## fluorite-type Al2Pt, (001) plane strained biaxially by -1%
PBE results
mass density: 7.932 g/cm3
average nearest-neighbour interatomic distance: 2.568 Å
minimum first-shell distance around Al: 2.568 Å
distance from Al to its farthest first-shell neighbor: 2.568 Å
out-of-plane strain ε_⊥ for the (001) orientation: 1.280 %
measured: unstrained Al2Pt (Fm-3m): density = 7.963 g/cm³ (X-ray)

## LaNi4Cu (space group P-6m2)
SCAN results
density of electronic states g(E) within roughly 0.2 eV on either side of the Fermi level: 0.719 states/eV per atom
spin polarization around the Fermi energy: -53.34 %
largest atomic spin magnetic moment: 0.301 μ_B

## PdPtFe2 (space group P4/mmm)
EAM (force field) results
bulk modulus: 194 GPa

## InGaAlAs3 (space group Imm2), -0.5% uniaxial strain along [010]
PET-OMat-S (machine-learned potential) results
ΔE vs. the undeformed cell: 0.187 meV atom⁻¹
axial stress under uniaxial loading (tensile positive): -0.452 GPa

## GaIn3N2As2 (space group P-4m2)
r²SCAN results
density of electronic states g(E) within roughly 0.4 eV on either side of the Fermi level: 0.132 states/eV per atom

## MoCoSr2O6 (space group Fm-3m), under 2 GPa pressure
PBEsol results
remark: doubtful
magnetization M: 0.3 μB/atom

## TlCsF2 (space group P4/mmm)
LDA results
cell volume per atom: 22 Å3/atom

## Ga3AlO6 (space group Cm)
PBE results
mass density: 5.204 g/cm3
average nearest-neighbour interatomic distance: 1.878 Å
cell length a: 12.31 Å
cell parameter along the b axis: 3.040 Å
c-axis length: 5.839 Å
β (conventional cell): 104.0 degrees